{"compound": "InGaZnO4 with an amorphous structure", "system": "O atom (bonded to 1 In, 1 Ga and 2 Zn; 3.07 Å from the defect) at interstitial H (charge -1; as H on metal; nearest metals In at 1.9 Å, Ga at 2.0 Å, Zn at 2.6 Å, Ga at 3.1 Å and Zn at 3.4 Å)", "method": "r²SCAN", "remark": "such values missed their lab check; a learned potential made the glass; usually not the lowest form at this charge", "quadrupole coupling C_Q of ¹⁷O [MHz]": 2.71, "field-gradient asymmetry η": 0.67}
{"compound": "(101)-oriented α-cristobalite SiO2 with a single-silanol surface concentration of 4.9 × 10¹⁴ cm⁻²", "system": "Si atom (in C3H8ClOSi; bonded to O, C and Cl, and to O of the surface) of the adsorbed product of the step O-Si(nPr)Cl2* + H2O → O-Si(nPr)Cl(OH)* + HCl (earlier: Si(nPr)Cl3 binds at O-H and loses Cl as HCl), adsorbate coverage of 0.61 per nm²", "method": "HSE06 ΔSCF on r2SCAN+rVV10 geometries", "remark": "not checked against measurements; the product may have lower forms", "core-level Si 2p3/2 binding-energy shift (relative to Si bonded to C and 3 Cl in gaseous Si(nPr)Cl3) [eV]": -0.93}